Computed values

1. a-Ga-Zn-O (Ga:Zn = 1:2) containing an H_i defect, mean over sites, Fermi level at the conduction band minimum, against ½H2: DD-PBE0 (remark: a learned potential made the glass; not checked against measurements; some of its traps are shallow in r2SCAN, and may ionise in a larger cell) formation energy (charge -1) -0.11 eV
2. clean (001) surface of silicon with 2×1 periodicity, reaction P (adatom) + Si (top layer) → P (top layer) + Si (adatom) (an adatom's exchange into the top layer), 2.36 nm² cell: rev-vdW-DF2//r²SCAN+rVV10 (remark: not checked against measurements; a bare dimer is flat rather than buckled in some state; a lower path may exist; a structure isn't fully relaxed; its electronic state is in doubt; the path was followed in a higher electronic state) activation barrier 1.67 eV, reverse barrier 1.24 eV
3. polar o-HfO₂ co-doped on the cation sublattice with Al (3.12%) and Nb (3.12%), stress-free, one quasi-random Hf30AlNbO64 cell, lowest unconstrained path found for polarization reversal in 32 formula units: r²SCAN+rVV10 (remark: not checked against measurements) switching barrier 59.0 meV per formula unit
4. Sc_Al at the 180° (101̄0) domain wall in wurtzite AlN, the zigzag inversion boundary IDB*, at -2% biaxial strain across the polar axis, charge 0, one defect per 92 Å² of wall, wall moving held flat: r²SCAN on r²SCAN+rVV10 geometries (remark: not checked against measurements) barrier for the wall to step through the defect (easier direction) 3.867 eV, barrier for the wall to step through the defect (harder direction) 3.919 eV, highest overall climb for the wall to pass the defect (easier direction) 3.929 eV, highest overall climb for the wall to pass the defect (harder direction) 3.952 eV, barrier for the same area of wall without the defect 3.798 eV
5. monoclinic Zn₁₃Rh (C2/m), r2SCAN structure, axes c < b < a: r²SCAN + Boltzmann transport with a constant mean free path (remark: not checked against measurements) transverse orbital magnetoresistance Δρ/ρ (averaged over three axes, with field times mean free path at 100 T nm) 2.8 %, transverse orbital magnetoresistance Δρ/ρ (averaged over three axes, with field times mean free path at 1000 T nm) 52 %, longitudinal orbital magnetoresistance Δρ/ρ (averaged over three axes, with field times mean free path at 100 T nm) 1.3 %, longitudinal orbital magnetoresistance Δρ/ρ (averaged over three axes, with field times mean free path at 1000 T nm) 23 %
6. amorphous In-Ga oxide (In:Ga = 3:1), Ga atom (bonded to 4 O; 3.71 Å from the defect) at interstitial H (charge -1; as H on metal; nearest metals In at 1.8 Å, In at 1.9 Å, Ga at 2.8 Å, Ga at 3.0 Å and Ga at 3.7 Å): r2SCAN meta-GGA (remark: such values missed their lab check; a learned potential made the glass; usually not the lowest form at this charge) quadrupole coupling C_Q of ⁷¹Ga 15.8 MHz, field-gradient asymmetry η 0.61
7. amorphous In-Zn oxide (In:Zn = 1:3), In atom (bonded to 5 O; 2.90 Å from the defect) at interstitial H (charge -1; as H on metal; nearest metals Zn at 1.7 Å, Zn at 1.7 Å, Zn at 2.9 Å, In at 2.9 Å and Zn at 3.1 Å): r2SCAN meta-GGA (remark: not checked against measurements; a learned potential made the glass; usually not the lowest form at this charge; without the cell's charged background, about 0.2 eV higher per unit of positive charge; with the core hole its sign may differ) initial-state In 1s binding-energy shift (relative to its element's mean in the defect-free film) -0.21 eV, initial-state In 1s binding-energy shift (relative to the same atom without the defect) -0.41 eV
8. dissociation of adsorbed SiH₂I₂ into SiH₂I* and I* on Si-terminated CoSi₂(111): rev-vdW-DF2 (remark: this method missed its lab check) activation barrier from the adsorbed reactant 0.34 eV, energy of the transition state relative to the gas-phase reactant -0.19 eV
9. α-cristobalite SiO₂(101) with 2.4 -OSi(CH3)3 nm⁻² and 2.4 OH nm⁻², etch step (*O)Si(CH3)3 + HF(g) + NH3(g) → (*O)SiF(CH3)2 + CH4(g) + NH3(g) (HF replacing CH3, with NH3 as the proton's relay), 1.63 nm² cell: ωB97M-V//r²SCAN+rVV10 with a CCSD(T) cluster correction (remark: r2SCAN+rVV10 missed its lab check on barriers; a higher saddle may lie on the way) activation barrier (from the adsorbed state) 2.23 eV, transition-state energy (relative to the separated reactants) 0.95 eV, reverse barrier (from the adsorbed products) 3.38 eV
10. (110)-oriented W with a (2×1) superstructure of O in threefold hollows (one O per two surface W atoms), reaction Hf(NMe2)4 → C8H23HfN4* + H* (by C-H scission, on the surface's metal atoms; Hf(NMe2)4 = tetrakis(dimethylamido)hafnium), 1.13 nm² cell: optB88-vdW//r²SCAN+rVV10 (remark: r2SCAN+rVV10 missed its lab check on barriers; the adsorbed molecule has a nearly broken bond) activation barrier (from the adsorbed state) 0.54 eV
11. CHOH* dissociation into COH* + H* on ScSi(010) (Sc/Si termination, c < a < b setting): harmonic transition-state theory on optB88-vdW//rev-vdW-DF2 (remark: the same calculation in rev-vdW-DF2 missed its lab check on barriers; the program warned about an electronic state) log10 of the backward rate constant in s⁻¹ (300 °C, per site at unit coverages) 4.6
12. lithium interstitial in amorphous TaN, relaxed from the largest voids, mean over sites: r2SCAN meta-GGA (remark: a learned potential made the glass) Bader charge of Li (at the easiest hop's saddle) 0.85 e, Bader volume of Li (at the easiest hop's saddle) 2.9 Å³, magnetic moment of Li (at the easiest hop's saddle) 0.0 μB, distance from Li to its nearest atom (at the easiest hop's saddle) 1.88 Å
13. SiH2(NEt2)2 adsorbed on bare TiN(100), coverage 0.56 per nm², intact: rev-vdW-DF2 shortest bond from adsorbate Si to surface N 1.77 Å
14. AlMe3 adsorbed on GaN(0001), with three Cl for every four top Ga atoms, coverage 0.95 per nm², intact: r²SCAN+rVV10 (remark: not checked against measurements; the slab has an unscreened polarization field; at best metastable, as a reacted form is lower in r2SCAN+rVV10; a bond of the surface opens) adsorption energy (against half a free Al2Me6 molecule) -0.38 eV
15. c-BAs, O substituting for As, charge -1, 2 unpaired electrons, O relaxed off the site, no free-carrier scattering: HSE06 (partly with r²SCAN force constants) + T-matrix and Boltzmann transport (remark: the same calculation in r2SCAN missed its lab check on dopants that give free carriers; leaves out scattering by the defect's spin or reorientation; from a small supercell, whose images affect the defect strongly) threshold defect concentration (lowering the lattice thermal conductivity at 300 K by 10%) 3.3e+17 cm⁻³, threshold defect concentration (lowering the lattice thermal conductivity at 300 K by 50%) 3.4e+18 cm⁻³
16. SiI₂OH adsorbed at the Ru/Si-terminated (110) face of CsCl-type RuSi: optB88-vdW//rev-vdW-DF2 (remark: the same calculation in rev-vdW-DF2 missed its lab check) formation energy (against H2O(g), SiH4(g), HI(g) and H2(g)) -4.38 eV
17. one added water molecule (whole or as two hydroxyls) in amorphous In-Ga-Zn oxide (In:Ga:Zn = 2:1:3), at a site beside a void where it rests at charge 0 as two hydroxyls, with O bonded to Zn at 1.92 Å, Zn at 2.01 Å, In at 2.25 Å, and O bonded to Zn at 1.92 Å, Zn at 2.06 Å, Zn at 2.20 Å, Fermi level at the conduction band minimum, against water vapour: r2SCAN meta-GGA (remark: a learned potential made the glass; not checked against measurements, and a related check on crystals missed; without dispersion; one site in one model) formation energy (charge 0) -0.81 eV
18. orthorhombic antipolar Hf₀.₅Zr₀.₅O₂ (space group No. 61, Pbca) containing germanium on 6.25% of its cation sites, clamped to the polar phase's (111) plane at +3% biaxial strain, in its own lowest orientation, one quasi-random Hf15Zr15Ge2O64 cell: DFT (PBEsol) (remark: not checked against measurements) energy relative to the monoclinic film 77.7 meV per formula unit
19. interstitial Cl in amorphous InGaZnO4 of low density (5.24 g/cm³), at a site where it rests at charge -1 as a chloride ion, with Cl bonded to In at 2.43 Å, Fermi level at the conduction band minimum, against ½Cl2: DD-PBE0 (remark: a learned potential made the glass; not checked against measurements; one site in one model) formation energy (charge -1) -1.49 eV
20. gas-phase reaction SiBr4 + H2S → SiBr3(SH) + HBr: transition-state theory on ωB97M-V//PBE0-D3(BJ) (remark: not checked against measurements; the barrier from the reactants' complex may be much higher) log10 of the rate per molecule in s⁻¹ under 100 Pa of the co-reactant (200 °C) -13.6, log10 of the rate per molecule in s⁻¹ under 100 Pa of the co-reactant (300 °C) -10.7, log10 of the rate per molecule in s⁻¹ under 100 Pa of the co-reactant (400 °C) -8.6
21. CH₂C(C)CH adsorbed on the Ru (0001) facet: rev-vdW-DF2 shortest bond from adsorbate C to surface Ru 1.95 Å, longest C-C bond length within the adsorbate 1.49 Å, longest C-H bond length within the adsorbate 1.10 Å
22. AlH₂(ads) on NiAl(110) with Al/Ni termination: optB88-vdW//rev-vdW-DF2 (remark: the same calculation in rev-vdW-DF2 missed its lab check) formation energy (against Al(s) and H2(g)) -0.67 eV
23. SiO₂/strained-Si₀.₇₅Ge₀.₂₅(001) (in-plane lattice constant of Si), O atom (bonded to 2 Si at 1.65 Å with an angle of 147°; 4.2 Å from the defect's centre; 0.2 Å into the Si0.75Ge0.25 from the interface) at interstitial H (charge -1; 0.2 Å into the amorphous SiO2 from the interface) in a stack: HSE06 ΔSCF (remark: atoms' shifts narrowly missed their lab check; one small model of the interface; the alloy is an ordered stand-in) core-level O 1s binding-energy shift (relative to the same atom without the defect) -0.39 eV
24. orthorhombic NiSi (Pnma), freestanding 1.79 nm (100) film, 28 atomic layers, both faces Si-terminated and cut 0.87 Å above the next Ni layer: r2SCAN meta-GGA (remark: not checked against measurements) excess energy over the bulk crystal (0 K) 0.195 eV/atom, excess energy per nominal surface area (0 K) 2.35 J/m²
25. (0001) face of 4H-SiC with a single hydrogen atom on every outermost silicon, reaction Si-H* + MoOCl4 → Si-Cl* + MoHOCl3, 0.98 nm² cell: r²SCAN+rVV10 (remark: on the hexagonally stacked one of this polytype's two terraces) Bader charge of the reacting Si atom at the transition state 2.71 e, Bader charge of the reacting H atom at the transition state -0.51 e, Bader charge of the reacting Mo atom at the transition state 2.35 e, Bader charge of the reacting Cl atom at the transition state -0.61 e
26. one Zn atom on free-standing pristine monolayer 1H-WSe2, where it lands: r²SCAN+rVV10 Bader charge of Zn 0.05 e, Hirshfeld moment of Zn 0.00 μB, net spin moment 0 μB, shortest Zn-Se distance 3.45 Å
27. gas-phase dissociation PO(OMe)2 → P(OMe)2 + O: r²SCAN-D4//ωB97X-D3(BJ) (remark: not checked against measurements) bond dissociation energy at 0 K 5.58 eV
28. O-site N dopant in amorphous InGaZnO (In/Ga/Zn = 4/1/1), at an O site originally bonded to In at 2.08 Å, In at 2.12 Å, In at 2.13 Å, Fermi level at the conduction band minimum, against ½N2 and ½O2: HSE06 hybrid DFT (remark: a learned potential made the glass; not checked against measurements, and a related check on crystals missed; one site in one model) formation energy (charge +1) 5.04 eV, formation energy (charge -1) 4.87 eV
29. the gas-phase ligand exchange TaCl5 + SiH2Cl2 → TaHCl4 + SiHCl3: r²SCAN-D4//ωB97X-D3(BJ) (remark: not checked against measurements) reaction enthalpy at 298 K 31.9 kJ/mol
30. monoclinic B₄C (Cm), Ni interstitial defect: r²SCAN with HSE06 band edges (remark: a lower state may be missing; a charge may not be stable) highest stable charge 2 e, lowest stable charge -2 e
31. the gas-phase protolysis TaBr5 + N2H4 → Ta(NH2NH)Br4 + HBr: PBE0-D3(BJ)//ωB97X-D3(BJ) (remark: the same calculation in ωB97M-V missed its lab check on activation energies) transition-state enthalpy at 298 K (relative to the separated reactants, singlet path, step 1 of 2) -34.0 kJ/mol
32. transition state of the gas-phase reaction Hf(CH3O)(MeCp)2(CH3) + cyclo[NHSiH2NHSiH2] → Hf(NHSiH2NHSiH2CH3)(CH3O)(MeCp)2, singlet path; second reactant: a molecular model of a silazane ring of two Si; surface modeled: silicon nitride: ωB97X-D3(BJ) magnitude of the imaginary frequency 169 cm-1, Hf-Si distance (additional bond between the two reactants) 3.25 Å, Hf-Si Mayer bond order (additional bond between the two reactants) 0.14, total Hirshfeld charge on the first reactant's atoms 0.11 e